First-principles data

When the (10$\bar{1}$1) face of intermetallic V$_{7}$Co$_{6}$ (space group R$\bar{3}$m) (4.0 Å thick film) is calculated with DFT-PBEsol, the vacuum work function is 4.35 eV.

When a film with its surfaces parallel to the (100) planes of barium titanium nickel arsenide (BaTiNiAs$_{2}$) (~12 Å thick, outermost Ti replaced by Zr) is calculated with DFT-r2SCAN (remark: doubtful), the vacuum work function is 3.80 eV.

We ran DFT-r2SCAN on the (11$\bar{2}$0) face of zirconium niobium tungsten nitride (ZrNbW$_{2}$N$_{4}$) (space group P$\bar{6}$m2) (5.9 Å thick film) and found that its vacuum work function is 3.89 eV.

When the (100) face of barium palladium tin antimonide (BaPd$_{2}$SnSb) (space group P4/nmm) (4.7 Å thick film) is calculated with MS-PBEl, the vacuum work function is 3.51 eV.

When the (101) surface of LaPd4Sn2 (space group I4/mcm) (5.8 Å film) is calculated with DFT-r2SCAN, the vacuum work function is 3.94 eV.

We ran BLYP on the (010) face of zirconium tantalum carbide (ZrTaC$_{2}$) (space group Pmmn) (4.6 Å thick film) and found that its vacuum work function is 2.77 eV.

We ran DFT-HSE06 on the (100) face of intermetallic MoRh$_{4}$Pt$_{4}$ (space group I4/mmm) (12.2 Å thick film) and found that its vacuum work function is 5.06 eV.

When the (110) face of half-Heusler LuPtSb (space group F$\bar{4}$3m) (13.7 Å thick film) is calculated with HLE17, the vacuum work function is 4.00 eV.

We ran DFT-r2SCAN on a (10-10) film of BaCa3Pd (about 14 Å thick (on the ordered crystal's own axes)) and found that its vacuum work function is 2.46 eV.

We ran DFT-r2SCAN on the (110) face of titanium molybdenum nitride (TiMoN) (space group I4$_{1}$md) (4.4 Å thick film) and found that its vacuum work function is 3.61 eV.

We ran DFT-PBEsol on the (11$\bar{2}$0) face of gold cobalt sulfide (AuCoS$_{2}$) (space group P6$_{3}$/mmc) (8.3 Å thick film) and found that its vacuum work function is 5.37 eV.

We ran DFT-HSE06 on an arsenic atom occupying a sulfur lattice site (next to 2 Hf and 1 Zr) in a sheet of HfZrS$_{2}$Se$_{2}$ (1 in every 12 substituted) (remark: doubtful) and found that its vacuum work function is 6.13 eV.

We ran DFT-HSE06 on the (100) face of intermetallic La$_{2}$Pd$_{2}$Sn (space group P4/mbm) (11.7 Å thick film) and found that its vacuum work function is 2.54 eV.

We ran vdW-DF3-opt2 on the (10$\bar{1}$0) face of vanadium tungsten germanide (V$_{3}$W$_{3}$Ge$_{2}$) (space group R32) (5.9 Å thick film) and found that its vacuum work function is 4.51 eV.

When the (11-20) surface of MnFe2Ni (space group P-6m2) (3.7 Å film) is calculated with DFT-PBEsol (remark: doubtful: the cells may differ in a second way, such as a distortion that only some of them made, so their differences needn't come from the stated change), the vacuum work function is 4.27 eV.

When the (110) face of zirconium niobium nitride (Zr$_{3}$Nb$_{2}$N$_{5}$) (space group C2/m) (12.0 Å thick film) is calculated with DFT-r2SCAN, the vacuum work function is 3.47 eV.

We ran r²SCAN+D3(BJ) on a freestanding sheet of Ta$_{2}$CrS$_{5}$Se (space group Cm) (1-layer) (remark: doubtful) and found that its vacuum work function is 5.77 eV.

When the (110) face of intermetallic Co$_{4}$Pt$_{5}$Ni (space group P4/mmm) (5.7 Å thick film) is calculated with DFT-r2SCAN, the vacuum work function is 5.11 eV.

When the (101) face of intermetallic Rh$_{4}$Pt$_{5}$Zn (space group P4/mmm) (10.8 Å thick film) is calculated with WC, the vacuum work function is 4.67 eV.

When N substituting for S (next to 2 Nb and 1 Ta) in a sheet of HfTaNb2S8 (1 in 24) is calculated with DFT-r2SCAN (remark: doubtful), the vacuum work function is 5.48 eV.

We ran DFT-PBEsol on the (110) surface of Sc2PdCuAl4 (space group Amm2) (8.8 Å film) and found that its vacuum work function is 4.35 eV.

We ran DFT (LDA) on the (100) surface of Ti2Bi (space group I4/mmm) (6.1 Å film) and found that its vacuum work function is 4.19 eV.

We ran rMS-RPBEl on a freestanding sheet of V$_{2}$CS$_{2}$ (space group P$\bar{3}$m1) (3-layer-thick film) and found that its vacuum work function is 5.33 eV.

When the (100) surface of Pt4Zn3Ga (space group I4/mmm) (10.0 Å film) is calculated with DFT-r2SCAN, the vacuum work function is 4.78 eV.

When the (11-20) surface of BaPd2Au (space group R-3m) (9.2 Å film) is calculated with DFT-HSE06, the vacuum work function is 3.42 eV.

When the (10$\bar{1}$0) face of lanthanum zinc germanide (La$_{2}$Zn$_{6}$Ge$_{3}$) (space group P$\bar{6}$2m) (13.2 Å thick film) is calculated with DFT-PBEsol, the vacuum work function is 3.29 eV.

When the (001) face of intermetallic CoCu$_{3}$Sn$_{6}$ (space group P2$_{1}$/c) (4.6 Å thick film) is calculated with DFT-HSE06, the vacuum work function is 4.36 eV.

When the (110) face of Heusler TiPd$_{2}$Al (6.6 Å thick film) is calculated with HISS, the vacuum work function is 4.20 eV.

We ran DFT-HSE06 on the (001) surface of CaIn3Bi2 (space group C2/c) (8.9 Å film) (remark: doubtful: the cells may differ in a second way, such as a distortion that only some of them made, so their differences needn't come from the stated change) and found that its vacuum work function is 3.89 eV.

We ran DFT-r2SCAN on the (311) face of L12 Ni$_{3}$In (4.4 Å thick film) (remark: doubtful) and found that its vacuum work function is 4.50 eV.

We ran DFT-HSE06 on the (100) face of platinum tin antimonide (Pt$_{7}$SnSb$_{2}$) (space group I4/mmm) (7.9 Å thick film) and found that its vacuum work function is 4.64 eV.

When the (10-11) surface of In6Al7 (space group R-3m) (4.8 Å film) is calculated with DFT-PBEsol, the vacuum work function is 4.26 eV.